Calculated properties

| Compound | Space group | Method | Formation enthalpy [eV/atom] |
|---|---|---|---|
| Bi5GePt3 | P31m | r2SCAN meta-GGA | -0.21 |
| Al2CoHf3Zr3 | P-62m | DFT (PBEsol) | -0.33 |
| AgCu3Ru2 | Amm2 | PET-OMat-S (machine-learned potential) | 0.44 |
| Zn4CdIn3Ga4 | I4mm | r2SCAN meta-GGA | 0.08 |
| AlGa3Se8Zn2 | R-3m | DFT (PBEsol) | -0.57 |
| CuTi4Zn | P4/mmm | r2SCAN meta-GGA | -0.16 |
| Al2SeSi2Te | P2/m | r2SCAN+rVV10 | -0.43 |
| Ba2Bi2NiO12Te2 | R-3 | r2SCAN meta-GGA | -1.75 |